Calculated properties

a mean-field microkinetic model on optB88-vdW//rev-vdW-DF2 (worse than guessing on published processes) run on AB-type thermal ALD of Rh on the Rh(111) substrate with Rh(acac)(cod) (A) and Si2H6 (B), doses: 10 Pa for 2 s then 100 Pa for 10 s, with 5 s purges, acac: acetylacetonate, cod: 1,5-cyclooctadiene (remark: this model missed its lab check; the model has no sink for the precursor's carbon, so any that stays limits growth; no growth of Rh, with solid Si favoured; that may be false, as this functional puts deposition too far uphill) finished: net Rh gain per ALD cycle at a substrate temperature of 200 °C = 0.00 atoms/nm², net Rh gain per ALD cycle at a substrate temperature of 300 °C = 0.00 atoms/nm²